Simulation summary

r²SCAN ΔSCF predicts that an O atom (of a hydroxyl; neighbours In at 2.24 Å (which has 6 O), In at 2.40 Å (6 O), In at 2.44 Å (6 O); H at 0.967 Å; 0.97 Å from the defect) at an O vacancy holding two H (charge +2; as one H on metal and a hydroxyl; the missing O was bonded to 4 In; nearest metals In at 2.1 Å, In at 2.2 Å, In at 2.3 Å, In at 2.3 Å and In at 3.4 Å) in amorphous In-Ga-Zn-O (In:Ga:Zn = 10:1:1) (remark: a learned potential made the glass; without the cell's charged background, about 0.2 eV higher per unit of positive charge) has a ΔBE(O 1s) relative to the O mean in the defect-free film of 1.66 eV.
r2SCAN meta-GGA predicts that C substituting for N (C(N)) in beta-Si3N4 in P63/m (charge -1, Cs symmetry, local vibrational mode: the only one) (remark: may lie within the host's longitudinal optical band) has a KE(defect C)/KE(mode) of 0.74, a fraction of the mode's kinetic energy on a Si atom 1.73 Å from the defect's C atom of 0.09, a fraction of the mode's kinetic energy on a Si atom 1.74 Å from the defect's C atom (larger fraction of 2 such atoms) of 0.03, a squared amplitude of the normalised mass-weighted eigenvector on a Si atom 1.74 Å from the defect C, smaller of 2 such values of 0.03 and a tilt of the defect C atom's oscillation direction away from the c-axis of 90 deg.
r²SCAN+rVV10 predicts that rs-Al0.67Sc0.33N with 25 cation% Ga (stress-free, one quasi-random Al20Sc16Ga12N48 cell) has a mean atomic charge of Al from Bader analysis of 2.52 e, a mean atomic charge of Sc from Bader analysis of 1.90 e, a mean atomic charge of Ga from Bader analysis of 1.71 e and a mean atomic charge of N from Bader analysis of -2.11 e.
transition-state theory on HSE06-D3(BJ)//r²SCAN+rVV10 gives the reaction AsH3(g) → AsH2* + H* (dissociative adsorption; AsH2 goes to the Si adatom and H to the Si rest atom) at an adatom and the nearest rest atom (bare Si and bare Si) on clean Si(111)-2×2 with adatoms (1.54 nm² cell) (remark: r2SCAN+rVV10 missed its lab check on barriers) a log10 of the rate in s⁻¹ per unoccupied site for gas-phase reactant at 1 Torr crossing the barrier at 600 °C of 4.3, a log10 of the rate in s⁻¹ per unoccupied site for gas-phase reactant at 1 Torr crossing the barrier at 800 °C of 4.0 and a log10 of the rate in s⁻¹ per unoccupied site for gas-phase reactant at 1 Torr crossing the barrier at 1000 °C of 3.8.
optB88-vdW//r²SCAN+rVV10 gives tetrakis(dimethylamido)molybdenum adsorbed on a full inhibitor layer of acetylacetone (enol) (bound by Hacac + OH* → C5H7O2* + H2O; 3.6 per nm²) on non-crystalline Al2O3 with 7.2 surface OH groups per square nanometer (1.11 nm² cell) (remark: not checked against measurements; one patch of a glass that a learned potential made; the slab has a lower form) a molecular adsorption energy (negative if bound) of -0.89 eV.
r²SCAN+rVV10 gives the reaction [C5H4N]* + Ru(tmm)(CO)3 → [C5H4N]Ru(tmm)(CO)2* + CO (Ru(tmm)(CO)3 = tricarbonyl(trimethylenemethane)ruthenium) at a full inhibitor layer of pyridine (bound by pyridine → C5H4N* + ½ H2; 4.7 per nm²) on pristine W(110) (1.48 nm² cell) (remark: not checked against measurements; from a constrained structure, not a true saddle; other bonds change too) a transition-state energy referenced to the reactants at infinite separation of 2.52 eV and an E_TS − E_IS, with the adsorbed state as initial state (IS) of 3.02 eV.
DD-r²SCAN gives a defect pair of the Si vacancy and F substituting for C (V(Si)–F(C)) in 4H-SiC (on the hexagonal site of Si and the quasi-cubic site of C, net spin 1 μB at charge +2 and 2 μB at charge +1) (remark: may be a broken-symmetry spin state) a (+1/+2) defect level above the top of the valence band of 0.95 eV and a (+1/+2) defect level below the bottom of the conduction band of 2.55 eV.
HSE06-D3(BJ)//r²SCAN+rVV10 predicts that methoxo(methyl)bis(methylcyclopentadienyl)hafnium adsorbed on a full inhibitor layer of butylphosphonic acid (bound by BuPO3H2 + OH* → PC4H10O3* + H2O; 3.4 per nm²) on non-crystalline SiO2 with 4.1 surface OH groups per square nanometer (1.45 nm² cell) (remark: not checked against measurements; one patch of a glass that a learned potential made; the slab has a lower form) has a molecular adsorption energy (negative if bound) of -1.05 eV.
r2SCAN meta-GGA gives wurtzite AlN with Ca on 16.7% of the cation sites and Hf on 16.7% of the cation sites (stress-free, one quasi-random Al32Ca8Hf8N48 cell, single domain) (remark: the same calculation in r2SCAN+rVV10 missed its lab check) a d33 piezoelectric coefficient of 12.6 pm/V, a d31 piezoelectric coefficient of -5.3 pm/V, a d15 piezoelectric coefficient of -3.6 pm/V and a d33,f piezo coefficient of a clamped thin film (c-axis direction) of 7.18 pm/V.
PBE0-D3(BJ)//ωB97X-D3(BJ) gives the gas-phase dissociative ionization e⁻ + Si(NMe2)3(OMe) → Si(NMe2)3⁺ + OCH3 + 2 e⁻ (remark: not checked against measurements) a thermodynamic energy threshold E_thr at 0 K of 9.85 eV.
transition-state theory on optB88-vdW//r²SCAN+rVV10 gives the reaction O-H* + HfCp2Cl2 → O-Hf(C5H5)2Cl* + HCl (HfCp2Cl2 = dichlorobis(cyclopentadienyl)hafnium) at a full inhibitor layer of acetic acid (bound by AcOH + OH* → C2H3O2* + H2O; 6.7 per nm²), less one molecule per cell, on non-crystalline HfO2 with 6.7 surface OH groups per square nanometer (1.19 nm² cell, gas at 10 Pa) (remark: not checked against measurements; a lower path may exist; a surface atom is drawn up, over an unknown barrier; an unconfirmed saddle; one patch of a glass that a learned potential made; with estimated vibrations) a log10 of the rate constant from the adsorbed state in s⁻¹ at 250 °C of -4.4.
one-shot HSE06 on r²SCAN+rVV10 orbitals and geometries predicts that a free-standing (001) film of 6 cation layers cut from monoclinic (P21/c) ZrO2 (at +3% biaxial strain, bare) (remark: not checked against measurements) has an E_surf (mean of both faces, relative to the equally strained crystal) of 1.43 J m-2, a total energy minus that of the strain-free bulk P21/c structure of 511.6 meV per cation and a bulk energy change from the unstrained monoclinic (P21/c) phase to the parent crystal at the slab's strain of 88.0 meV per cation.
ωB97M-V//ωB97X-D3(BJ) predicts that the gas-phase dissociative ionization e⁻ + GaEt2Cl → GaEt2 + Cl⁺ + 2 e⁻ (remark: not checked against measurements) has a thermodynamic energy threshold E_thr at 0 K of 17.72 eV.
rev-vdW-DF2 gives the reaction SiCl2OC(CH3)(CHC(CH3)(O))* → SiClOC(CH3)(CHC(CH3)(O))* + Cl* on Si-terminated PtSi(011) (axes b < a < c) (remark: not checked against measurements) an energy change of the surface reaction, each species adsorbed on its own of -0.35 eV.
RPBE gives the Al-terminated θ-CuAl2(110) / 7 atomic planes of Ta-terminated rock-salt TaN(111) / Al-terminated θ-CuAl2(110) junction (listed from the bottom up, matched at 3:7:3 surface cells, strained by up to 2.1%, each crystal's close-packed rows turned from the last one's by 17° then 17°) (remark: the same calculation in r2SCAN missed its lab check; an idealized interface; a lower structure may exist) an interfacial work of adhesion, TaN to upper CuAl2 of 2.26 J m-2.
ωB97M-V//ωB97X-D3(BJ) predicts that the homogeneous gas reaction in which IrCl(CO)3 oxidatively adds SiH4 to afford IrH(SiH3)Cl(CO)3 (remark: this method missed its lab check on activation energies) has an activation enthalpy at 298 K relative to the separated reactants on the singlet surface of 13.4 kJ/mol.
PBE0-D3(BJ)//ωB97X-D3(BJ) predicts that the gas-phase ion-pair formation e⁻ + InMe(NH2)2 → InMe(NH2)⁺ + NH2⁻ + e⁻ (remark: not checked against measurements) has a thermodynamic energy threshold E_thr at 0 K of 8.68 eV.
r²SCAN+rVV10 predicts that a neutral C atom on N's site in bare AlN(11-20) (1.07 nm² cell) (remark: charges from the smooth valence density) has a Bader charge of the C atom (in the top atomic layer) of -2.21 e, a Bader charge of the C atom (in the second atomic layer) of -2.45 e, a Bader charge of the C atom (in the third atomic layer) of -2.48 e, a Bader charge of the C atom (in the fourth atomic layer) of -2.43 e and a Bader charge of the C atom (in the fifth atomic layer) of -2.43 e.
rev-vdW-DF2//r²SCAN+rVV10 gives Si0.5Ge0.5(100)-(2×1) with Cl-capped dimers (one Cl per dimer atom) and adsorbed Cl2 (coverage 0.82 per nm², reacted: split into 2 × Cl (on Si), 1 Cl-Cl bond opened) (remark: not checked against measurements; one random arrangement of the alloy; other products may be lower) a reactive adsorption energy relative to the gas-phase molecule (negative = exothermic) of -1.70 eV.
B3LYP-D4/C-PCM with 12 explicit outer waters gives [SeO(OH)2] dissolved in water (trigonal pyramidal, singlet) a mean Se–O(oxido) bond length of 1.649 Å, an average Se–O distance to the hydroxo ligands of 1.781 Å, an average number of HBs donated to the outer solvating waters of 2 and an average number of H-bonds accepted from outer-shell waters of 3.
DD-PBE0 gives N occupying the oxygen site in amorphous 2:1:2 In-Ga-Zn oxide (at an O site originally bonded to Zn at 1.96 Å, In at 2.10 Å, In at 2.18 Å, In at 2.33 Å) (remark: a learned potential made the glass; not checked against measurements, and a related check on crystals missed; a single hole may be bound too weakly; one site in one model; may include the glass's own relaxation; includes a lasting rearrangement of the glass) a defect correlation energy U_eff of -0.39 eV.
RPBE//rev-vdW-DF2 predicts that Mo3Al8 in C2/m (remark: not checked against measurements) has a Gibbs energy of formation, harmonic approximation, 200 °C of -0.287 eV/atom, a Gibbs energy of formation, harmonic approximation, 300 °C of -0.281 eV/atom and a Gibbs energy of formation, harmonic approximation, 400 °C of -0.275 eV/atom.
ωB97M(2) with measured sublimation enthalpies predicts that the reaction Mo((CH3)3CN)2(N(CH3)2)2(g) + 6 N2H4(g) → Mo(s) + 12 HCN(g) + 21 H2(g) + 2 N2(g) (remark: the same calculation in ωB97M-V missed its lab check) has a reaction enthalpy at 298 K of 12.36 eV.
DD-PBE0 gives Cl on O's site in amorphous In-Ga-Zn oxide (In:Ga:Zn = 1:1:2) (mean over sites) (remark: a learned potential made the glass; not checked against measurements; some of its traps are shallow in r2SCAN, and may ionise in a larger cell) a (-1/+1) defect level below the bottom of the conduction band of -0.42 eV.
rev-vdW-DF2 predicts that NO* on the N-terminated ε-TaN(10-11) surface has a change in zero-point energy upon adsorption of 0.05 eV, a total net Bader charge summed over the adsorbate atoms of -1.52 e, a ΔWF on adsorption, 1.12 nm² per adsorbate of 0.36 eV and a highest adsorbate normal-mode frequency (harmonic approximation) of 746 cm^-1.
ωB97M-V without VV10//ωB97X-D3(BJ) gives gaseous Pd(OH)2 (name: dihydroxopalladium) (remark: not checked against measurements) an α_iso (static, electronic) of 7.48 Å^3.
r2SCAN meta-GGA gives Sn substituting for Si (Sn(Si)) in TiSi2 in Fddd (with a the shortest axis and c the longest) a point-defect relaxation volume from a 192-site supercell calculation of 10.8 Å^3, a d_min(defect–Ti) of 2.64 Å and a Bader charge of the Sn defect atom of -0.29 e.
ωB97X-V predicts that the product-side complex on the gas-phase ligand-exchange pathway from MoOCl4 + AlH3 to MoH(O)Cl3 + AlH2Cl (singlet) has a length of the additional Mo-Al bond between the two reactants of 3.10 Å, a Mayer bond order (MBO) of the additional Mo–Al bond linking the reactants of 0.22, a length of the additional Mo-H bond between the two reactants of 1.80 Å, a Mayer bond order (MBO) of the additional Mo–H bond linking the reactants of 0.57, a length of the additional Cl-Al bond between the two reactants of 2.22 Å and a Mayer bond order (MBO) of the additional Cl–Al bond linking the reactants of 0.76.
ωB97X-D3(BJ) predicts that gaseous Nb(O)Me3⁻ (doublet, anion of: trimethyloxoniobium) has a Nb Hirshfeld charge of 0.62 e, an O Hirshfeld charge of -0.54 e, a Hirshfeld charge on each CH3 ligand of -0.36 e, a Hirshfeld atomic spin population of niobium of 0.85, a Hirshfeld atomic spin population of oxygen of 0.00 and a lowest net spin N_α − N_β on one Me ligand (Hirshfeld partitioning) of 0.03.
DFT-LDA predicts that a rutile cell of 8 TiO2 formula units with 2 Ti replaced with Bi and 1 O atom removed (lowest arrangement found, stress-free, space group Cm, the ideal rutile cell's axes a ≤ b) (remark: the same calculation in r2SCAN+rVV10 missed its lab check; the cell is polar, so this may be a frozen ferroelectric's response; undoped rutile TiO2 comes out much too soft) has an ω_soft (E ∥ a) of 233 cm^-1, a frequency of the b-polarised soft phonon of 233 cm^-1, an ω_soft (E ∥ c) of 132 cm^-1, a relative contribution of the soft mode to the lattice dielectric constant along a of 0.28, a soft-mode fraction of the ionic dielectric constant along b of 0.28 and a ratio of the soft-mode dielectric strength to the ionic permittivity along c of 0.19.
B3LYP-D4/C-PCM gives the first transition state in the aqueous cleavage of the Si-O bond of Si-OH at a corner of the cage Si4O6, whose other corners bear H (a cluster model of SiO2) by F⁻ (3 further explicit waters, etchant at 1 mol/L, associative path; at this point: Si-F forms) a distance between the central Si and the leaving O of 1.617 Å, an absolute value of the imaginary frequency of 157 cm^-1, a length of the forming Si–F bond of 2.418 Å and an entering group–reaction centre–leaving group angle of 74 deg.
rev-vdW-DF2 on r²SCAN+rVV10 geometries gives Sn adatom on free-standing DV-graphene (remark: the same calculation in r2SCAN+rVV10 missed its lab check; the highest hop lies on one face, not in the crossing) an energy at the penetration transition state, referenced to the free atom of -1.81 eV and an energy change from an adatom on the pristine sheet to the transition state for crossing the sheet of -1.34 eV.